Simulation summary

With r2SCAN+U, we obtain for Mo1 O4 P1 (No. 63) an E_form of -2.3 eV atom⁻¹.
With r2SCAN+U, we obtain for the potassium cobalt tantalum oxide K4Co2Ta2O11 (No. 166) an E_form of -2.1 eV atom⁻¹.